Simulation summary

compound & space group & case & observed & theory & remark & E_form [eV atom⁻¹] \\
\hline
Al2 As1 In2 P3 & Cm & - & - & PET-OMat-S (machine-learned potential) & - & -0.40 \\
Ge3 Hf1 O16 Si4 & P1 & - & - & MACE-MPA-0 (machine-learned potential) & - & -2.58 \\
ordered W0.5Mo0.5O3 & Pmn21 & - & - & PBE & doubtful: it includes the strain energy of another functional's geometry & -2.02 \\
Hf1 S1 Se1 & C2/m & freestanding sheet, 1 ML & - & LDA & doubtful: it includes the strain energy of another functional's geometry & -1.51 \\
hafnium ruthenium boride HfRuB & P-62m & - & - & r2SCAN & doubtful: it includes the strain energy of another functional's geometry & -0.83 \\
N1 Te2 Ti1 Zr1 & R3m & - & - & r2SCAN & doubtful: it includes the strain energy of another functional's geometry & -1.12 \\
magnesium telluride MgTe & P63mc & - & MgTe (wurtzite, P63mc): formation enthalpy -209.2 kJ/mol (298 K) & PET-OMat-S (machine-learned potential) & - & -0.88 \\
rutile TiO2 & - & - & formation enthalpy -218 kcal/mol (rutile, 298 K) & PBEsol & doubtful: it includes the strain energy of another functional's geometry & -3.08 \\
Ti4CN3 & C2/m & - & - & PBEsol & - & -1.73 \\
ordered AlP0.5Sb0.5 & Cm & - & - & MACE-MPA-0 (machine-learned potential) & - & -0.35 \\
C4 Mo1 N4 Ti4 W3 & P3m1 & - & - & MACE-MPA-0 (machine-learned potential) & - & -0.62 \\
Zn3NiTiSiO8 & R3m & - & - & PBEsol & - & -1.94 \\
ordered Cd0.5Zn0.5Te & I-42d & - & - & PBE & - & -0.37 \\
magnesium tin oxide MgSn3O4 & Amm2 & - & - & MACE-MPA-0+D3(BJ) (machine-learned potential) & - & -1.71 \\
Ge1 O8 Si1 Ti2 & C2 & - & - & MACE-MPA-0 (machine-learned potential) & - & -2.76 \\
TiSSe & P3m1 & - & - & optB88-vdW & doubtful: it includes the strain energy of another functional's geometry & -1.34 \\
Ge3SiO8 & P2/m & - & - & BLYP & doubtful: it includes the strain energy of another functional's geometry & -1.75 \\
Mg2CdZnO4 & Cm & - & - & r2SCAN & doubtful: it includes the strain energy of another functional's geometry & -2.10 \\
As1 Br2 Cl1 Sb2 & Pmn21 & - & - & PBE+D3(BJ) & doubtful: the cell's symmetry or starting geometry may have kept it from a lower structure & -0.45 \\
Ga2 Li2 S3 Se1 & Cm & - & - & PET-OMAD-S (machine-learned potential) & - & -0.86 \\
GaScIn2O6 & R3 & - & - & PBEsol & - & -2.20 \\
Bi1 K1 Na1 Nb1 O6 & F-43m & - & - & PBEsol & - & -1.85 \\
W3Ti2SiC6 & P-62m & - & - & MACE-MPA-0 (machine-learned potential) & - & -0.06 \\
KCuS2 & Cmcm & - & - & PBEsol+D3(BJ) & doubtful: it includes the strain energy of another functional's geometry & -0.56 \\